DFT results

DFT-LDA predicts that monoclinic Sc4Ag2HgAl (#12) has a near-Fermi-level density of states (DOS, window half-width ≈ 0.4 eV) of 0.937 states/eV per atom. DFT-LDA gives a sheet of hexagonal MnS2 (#186) (2L) an electron work function of 6.0 eV.